First-principles data

We ran r²SCAN on a two-dimensional crystal of SnSe (under an in-plane biaxial strain of +4.8%) and found that its lowest optical-branch frequency at the BZ center (negative for an imaginary mode) is 55.91 cm^-1.

When Mg$_{3}$Sb$_{2}$ (P$\bar{3}$m1) (-0.5% isotropic strain within the (11$\bar{2}$0) plane) is calculated with r²SCAN, the lowest optical-branch frequency at the BZ center (negative for an imaginary mode) is 77.79 cm^-1.